| Formula | Space group | Theory | Result |
|---|---|---|---|
| Ga2 In1 Sr8 | C2/m, no. 12 | DFT-r2SCAN | spontaneous magnetization 0.026 T; spin polarization of the density of states at the Fermi level 93 % |
| Au1 In3 Sr3 | C2/m, no. 12 | DFT-r2SCAN | E_f -0.61 eV per atom |
| NaSn4(PO4)3 | R3c | r2SCAN shifted to the HSE06 gap | RI at 589 nm (polarization ⊥ c) 1.88; c-axis refractive index at 589 nm 1.89 |
| Am1 O10 Th4 | I4/mmm, no. 139 | DFT-r2SCAN | real part ε1 of the complex permittivity for 633 nm light 4.7; dielectric loss factor ε″ at 633 nm wavelength 0.35 |
| Co1 Fe1 Nb1 | Imma, no. 74 | DFT-r2SCAN | Fermi-level DOS projected onto Nb 4d orbitals (per eV per Nb atom) 1.07; Fermi-level DOS projected onto Fe 3d orbitals (per eV per Fe atom) 0.55; Fermi-level DOS projected onto Co 3d orbitals (per eV per Co atom) 0.64 |
| C3 Hf2 Nb1 | Pnma, no. 62 | DFT-r2SCAN | unscreened Drude plasma frequency ħω_p 4.56 eV; minimum Drude plasma frequency over polarization directions 4.10 eV; lowest plasmon energy ħω_pl 21.87 eV; percentage of solar radiation absorbed by an opaque slab 51 %; visible light transmittance of a 10 nm film 40 %; hyperbolic bandwidth 0.00 eV |
| Au1 Rb1 S2 Se1 | C2/c, no. 15 | r2SCAN+rVV10 shifted to the HSE06 gap | n(589 nm) at 18° from c 2.41; n (E ∥ b, λ = 589 nm) 2.49; RI at 589 nm (vibration direction 35° from a) 2.99 |
| Pd3 Te1 | I4̄, no. 82 | DFT-r2SCAN | average atomic basin volume of palladium from Bader analysis 17.0 Å³; average atomic basin volume of tellurium from Bader analysis 18.7 Å³ |
| Fe1 P1 Sr1 | P4/nmm, no. 129 | r2SCAN+rVV10 | mean Bader charge on strontium atoms 1.06 e; mean Bader charge on iron atoms 0.42 e; mean Bader charge on phosphorus atoms -1.44 e |
| I4 K1 Nb1 O1 | C2, no. 5 | DFT-HSE06 | calculated band gap 1.48 eV |
| La2 Mn2 Ni15 | R3̄m, no. 166 | DFT-r2SCAN | per-atom electron population of the occupied La(5d) states 2.6; EF-referenced center of mass of the occupied La 5d partial DOS -2.87 eV; per-atom electron population of the occupied La(4f) states 0.2; EF-referenced center of mass of the occupied La 4f partial DOS -1.88 eV; per-atom electron population of the occupied Mn(3d) states 5.6; EF-referenced center of mass of the occupied Mn 3d partial DOS -2.92 eV |
| Ca2 Ir3 Ni1 Si4 | P4̄m2, no. 115 | DFT-r2SCAN | unscreened Drude plasma frequency ħω_p 4.04 eV; minimum Drude plasma frequency over polarization directions 2.34 eV; lowest plasmon energy ħω_pl 18.60 eV; negative of the ratio of the real to the imaginary part of the permittivity at 633 nm 0.86; percentage of solar radiation absorbed by an opaque slab 35 %; visible light transmittance of a 10 nm film 37 % |